First-principles data

According to SOGGA, a substitutional gallium impurity at the iridium site in cubic Mo3Ir in Pm-3n (1 of 8 replaced) has a density of states within about 0.4 eV of the Fermi level of 0.969 states/eV per atom. At the WC level, Sn substituting for Al (site 1 of 3) in Co4CuAl5 in P4/mmm (20% Sn) shows a density of states within about 0.4 eV of the Fermi level of 0.528 states/eV per atom. According to PBEsol, monoclinic Co2AlSi in P21 has a density of states within about 0.4 eV of the Fermi level of 0.657 states/eV per atom, a spin polarisation near the Fermi level of -25.06 %, a largest spin moment on one atom of 0.464 μB and an energy of mixing from CoSi and CoAl in the P213 structure of -29.68 meV/atom. According to r2SCAN+SOC, a substitutional gold impurity at the molybdenum site in hexagonal MoAl5 in P6322 (1 of 8 replaced) has a density of states within about 0.4 eV of the Fermi level of 0.224 states/eV per atom. According to r²SCAN, a substitutional scandium impurity at the ruthenium site in B2 TiRu (doped with 12.5% scandium) has a density of states within about 0.4 eV of the Fermi level of 0.579 states/eV per atom. According to PBEsol, a neutral vacant phosphorus site in hexagonal Nb4ZnC2P in P-6m2 (32-atom supercell) has a density of states within about 0.4 eV of the Fermi level of 0.387 states/eV per atom. According to HSE06, a neutral vacant silicon site (site 2 of 4) in monoclinic Ti5Nb5Si6 in Cm (48-atom supercell) has a density of states within about 0.4 eV of the Fermi level of 0.537 states/eV per atom. According to HSE06, hexagonal Ti2Ta3Ge3 in P63/mcm (remark: doubtful: a reported test of magnetic order or of stability may not show what is said of it) has a density of states within about 0.4 eV of the Fermi level of 0.554 states/eV per atom. At the PBEsol level, a neutral H interstitial in InBi in I4/m (24-atom cell) shows a density of states within about 0.4 eV of the Fermi level of 0.479 states/eV per atom. According to PBEsol, a substitutional nickel impurity at the palladium site in hexagonal BaPd2Al3 in P6/mmm (1 of 12 replaced) has a density of states within about 0.4 eV of the Fermi level of 0.628 states/eV per atom. At the PBEsol level, BaZn2AlSn in I4mm shows a density of states within about 0.4 eV of the Fermi level of 0.332 states/eV per atom. According to BEEF-vdW, β1-Cu3Al in Fm-3m has a density of states within about 0.4 eV of the Fermi level of 0.270 states/eV per atom. According to r2SCAN+SOC, a neutral vacant palladium site in cubic Pd2ZnIn in Fm-3m (32-atom supercell) has a density of states within about 0.4 eV of the Fermi level of 0.312 states/eV per atom. At the AM05 level, tetragonal TiAuAl in I4mm shows a density of states within about 0.4 eV of the Fermi level of 0.646 states/eV per atom. According to r²SCAN, orthorhombic Zr4AlN2 in Cmcm has a density of states within about 0.4 eV of the Fermi level of 0.389 states/eV per atom. According to r2SCAN+SOC, orthorhombic ordered BaAg2Ga1.5Al0.5 in C222 has a density of states within about 0.4 eV of the Fermi level of 0.562 states/eV per atom. At the HSE06 level, a neutral vacant rhodium site in trigonal ZrRhAs in P31m (27-atom supercell) shows a density of states within about 0.4 eV of the Fermi level of 0.313 states/eV per atom. At the HISS level, a substitutional rhenium impurity at the niobium site (site 1 of 2) in hexagonal NbSe2 (niobium(IV) selenide) in P63/mmc (1 of 12 replaced) (remark: doubtful: a reported test of magnetic order or of stability may not show what is said of it) shows a density of states within about 0.4 eV of the Fermi level of 0.447 states/eV per atom. At the AM05 level, a neutral vacant tantalum site in tetragonal TiTaCu2Ge4 in P4mm (32-atom supercell) shows a density of states within about 0.4 eV of the Fermi level of 0.383 states/eV per atom. At the r2SCAN+rVV10 level, neutral molybdenum on the tungsten site in orthorhombic NbW2Mo3 in Cmmm (36-atom supercell) shows a density of states within about 0.4 eV of the Fermi level of 0.450 states/eV per atom. According to HISS, a neutral vacant silicon site in hexagonal Ti5Si3O in P63/mcm (36-atom supercell) has a density of states within about 0.4 eV of the Fermi level of 0.395 states/eV per atom. At the MS0 level, neutral aluminum on the yttrium site in tetragonal Y2Au3Al4Sn in P-4m2 (40-atom supercell) shows a density of states within about 0.4 eV of the Fermi level of 0.303 states/eV per atom. At the HISS level, a substitutional hafnium impurity at the zirconium site (site 2 of 2) in D024 ZrPt3 (1 of 8 replaced) shows a density of states within about 0.4 eV of the Fermi level of 0.101 states/eV per atom. According to r²SCAN, neutral titanium on the niobium site in orthorhombic Ti2NbAl3 in Cmmm (36-atom supercell) has a density of states within about 0.4 eV of the Fermi level of 0.658 states/eV per atom.